DFT results

According to r2SCAN meta-GGA, tetragonal FeNiRh4Al2 (space group P4/mmm, tetragonal) has a number of 3p electrons per aluminum atom in filled states of 2.2 and a centroid of the occupied Al 3p PDOS (EF = 0) of -4.16 eV. According to r2SCAN meta-GGA, tetragonal Zr4FeGa (space group P4/mcc, tetragonal) has a number of 4p electrons per gallium atom in filled states of 2.5 and a centroid of the occupied Ga 4p PDOS (EF = 0) of -2.15 eV. According to r2SCAN meta-GGA, orthorhombic V3W3B4 (space group Amm2, orthorhombic) has a number of 3d electrons per vanadium atom in filled states of 3.9, a centroid of the occupied V 3d PDOS (EF = 0) of -2.59 eV, a number of 5d electrons per tungsten atom in filled states of 4.9, a centroid of the occupied W 5d PDOS (EF = 0) of -3.95 eV, a number of 2p electrons per boron atom in filled states of 2.6 and a centroid of the occupied B 2p PDOS (EF = 0) of -4.83 eV. According to r2SCAN meta-GGA, hexagonal CaCo3Rh3As4 (space group P-6m2, hexagonal) has a number of 4p electrons per arsenic atom in filled states of 3.7 and a centroid of the occupied As 4p PDOS (EF = 0) of -4.75 eV. According to r2SCAN meta-GGA, orthorhombic HoVB4 (space group Pbam, orthorhombic) has a number of 5d electrons per holmium atom in filled states of 2.1, a centroid of the occupied Ho 5d PDOS (EF = 0) of -3.67 eV, a number of 3d electrons per vanadium atom in filled states of 3.8, a centroid of the occupied V 3d PDOS (EF = 0) of -2.24 eV, a number of 2p electrons per boron atom in filled states of 2.5 and a centroid of the occupied B 2p PDOS (EF = 0) of -4.13 eV. According to r2SCAN meta-GGA, TiIr4Ga3 (space group Pmma) has a number of 4p electrons per gallium atom in filled states of 2.3 and a centroid of the occupied Ga 4p PDOS (EF = 0) of -5.13 eV. According to r2SCAN+U, K4GdNp3O12 (space group C2/m) has a number of 6d electrons per neptunium atom in filled states of 1.6, a centre of gravity of the occupied Np 6d states with respect to the top of the valence band of -3.86 eV, a number of 5f electrons per neptunium atom in filled states of 3.6, a centre of gravity of the occupied Np 5f states with respect to the top of the valence band of -2.07 eV, a number of 2p electrons per oxygen atom in filled states of 4.7 and a centre of gravity of the occupied O 2p states with respect to the top of the valence band of -2.85 eV. According to r2SCAN+rVV10, rhombohedral C18H48GeSi4 (space group R3, rhombohedral) has a number of 1s electrons per hydrogen atom in filled states of 0.7 and a centre of gravity of the occupied H 1s states with respect to the top of the valence band of -5.02 eV. According to r2SCAN meta-GGA, tetragonal Hf2TiSi2 (space group P4/mbm, tetragonal) has a number of 5d electrons per hafnium atom in filled states of 3.3, a centroid of the occupied Hf 5d PDOS (EF = 0) of -2.31 eV, a number of 3d electrons per titanium atom in filled states of 2.9, a centroid of the occupied Ti 3d PDOS (EF = 0) of -1.23 eV, a number of 3p electrons per silicon atom in filled states of 3.0 and a centroid of the occupied Si 3p PDOS (EF = 0) of -3.35 eV. At the r2SCAN+rVV10 level, KBaVS4 (space group P21/m) shows a number of 3p electrons per sulfur atom in filled states of 4.8 and a centre of gravity of the occupied S 3p states with respect to the top of the valence band of -1.77 eV. According to r2SCAN meta-GGA, orthorhombic ordered Cd0.2Zn0.8Se0.8S0.2 (space group Imm2, orthorhombic) has a number of 4d electrons per cadmium atom in filled states of 10, a centre of gravity of the occupied Cd 4d states with respect to the top of the valence band of -7.96 eV, a number of 3d electrons per zinc atom in filled states of 10, a centre of gravity of the occupied Zn 3d states with respect to the top of the valence band of -6.32 eV, a number of 4p electrons per selenium atom in filled states of 5.2 and a centre of gravity of the occupied Se 4p states with respect to the top of the valence band of -2.35 eV. At the r2SCAN+rVV10 level, monoclinic C7H4Ag3O5P (space group P21/c, monoclinic) shows a number of 3p electrons per phosphorus atom in filled states of 1.3, a centre of gravity of the occupied P 3p states with respect to the top of the valence band of -6.06 eV, a number of 2p electrons per oxygen atom in filled states of 4.9 and a centre of gravity of the occupied O 2p states with respect to the top of the valence band of -3.87 eV. At the r2SCAN meta-GGA level, monoclinic PtAu2Sn4 (space group C2/m, monoclinic) shows a number of 5p electrons per tin atom in filled states of 2.5 and a centroid of the occupied Sn 5p PDOS (EF = 0) of -3.33 eV. At the r2SCAN meta-GGA level, tetragonal Y2Pt3AgGa4 (space group P-4m2, tetragonal) shows a number of 4s electrons per gallium atom in filled states of 1.2, a centroid of the occupied Ga 4s PDOS (EF = 0) of -7.02 eV, a number of 4p electrons per gallium atom in filled states of 2.3 and a centroid of the occupied Ga 4p PDOS (EF = 0) of -3.35 eV. According to r2SCAN+rVV10, triclinic RbPH2Cl8 (space group P-1, triclinic) has a number of 4p electrons per rubidium atom in filled states of 6.0, a centre of gravity of the occupied Rb 4p states with respect to the top of the valence band of -8.77 eV, a number of 3p electrons per phosphorus atom in filled states of 2.6, a number of 1s electrons per hydrogen atom in filled states of 0.4, a centre of gravity of the occupied H 1s states with respect to the top of the valence band of -5.24 eV and a number of 3p electrons per chlorine atom in filled states of 5.3. According to r2SCAN+rVV10, monoclinic C10H18O2 (space group C2, monoclinic) has a number of 2p electrons per carbon atom in filled states of 3.0, a centre of gravity of the occupied C 2p states with respect to the top of the valence band of -4.43 eV, a number of 1s electrons per hydrogen atom in filled states of 0.7, a centre of gravity of the occupied H 1s states with respect to the top of the valence band of -5.05 eV, a number of 2p electrons per oxygen atom in filled states of 4.8 and a centre of gravity of the occupied O 2p states with respect to the top of the valence band of -3.70 eV.